r2SCAN+rVV10 predicts that K3U2VTe6 [C2/m] has an average K Bader charge of 0.79 e, an average U Bader charge of 1.75 e, an average V Bader charge of 1.14 e and an average Te Bader charge of -1.17 e. r²SCAN gives Y2Zn2Ga3 [Cmcm] an average Y Bader charge of 1.62 e, an average Zn Bader charge of -0.27 e and an average Ga Bader charge of -0.90 e. r²SCAN gives Li8CoN3 [C2/m] an average Li Bader charge of 0.85 e, an average Co Bader charge of -0.05 e and an average N Bader charge of -2.25 e. r²SCAN gives Ca2Zn4Ga3Sn [P-4m2] an average Ca Bader charge of 1.40 e, an average Zn Bader charge of -0.27 e, an average Ga Bader charge of -0.48 e and an average Sn Bader charge of -0.29 e.